Formula	Symmetry	Functional	Atomic volume [A^3/atom]
AlCrF6	R-3	DFT (r2SCAN)	11.2
monoclinic Ga₃IO₈	P2	optB86b-vdW	10.5
MgNiO2	P4/mmm	hybrid DFT (HSE06)	9.1
tetragonal Ba₄Ti₂Nb₁₀O₁₇F₂	I4/mmm	DFT (r2SCAN)	13.7
monoclinic Ta₃MoS₈	Cm	r2SCAN+rVV10	19.1
orthorhombic Co₄Ni₅Al	Cmmm	DFT (r2SCAN)	10.8
rhombohedral Ni₅Pt₃O₁₂	R3c	r2SCAN+U	10.2
rhombohedral CoCrO₃	R3̄	hybrid DFT (HSE06)	9.0
orthorhombic Ca₂Pd₂Sb	Immm	DFT (r2SCAN)	22.6
monoclinic Y₅ZrN₆	C2/m	DFT (r2SCAN)	14.1
rhombohedral CaYZn₁₇	R3m	DFT (r2SCAN)	15.6
rhombohedral Zr₄AlPb₂N₂	R3m	DFT (r2SCAN)	19.6
BaV2O6	C222	hybrid DFT (HSE06)	15.9
rhombohedral CaHfZr₂C₂N₂	R3m	DFT (r2SCAN)	13.1
orthorhombic CsTi₂O₄F	Pna2₁	hybrid DFT (HSE06)	16.5
orthorhombic Cs₂AgSbTe₄	Fddd	r2SCAN+rVV10	39.5
monoclinic Mo₁₃N₂₄	C2/m	r2SCAN+rVV10	9.7
Zr6Nb2C7	P4332	DFT (r2SCAN)	13.4
monoclinic OsTe₁₆S₇O₅₆	Pm	r2SCAN+rVV10	14.3
rhombohedral Cs₂Sc₁₁In₆	R3̄m	r2SCAN+rVV10	30.5
monoclinic NiIrAs₂Se₂	P2₁	DFT (r2SCAN)	17.3
tetragonal AlHf₄Ta₂N₈	I4/mmm	DFT (r2SCAN)	11.4
cubic Co₂₁Ge₂B₆	Fm3̄m	DFT (r2SCAN)	9.7
cubic Ca₂BeWO₆	Fm3̄m	DFT (r2SCAN)	10.5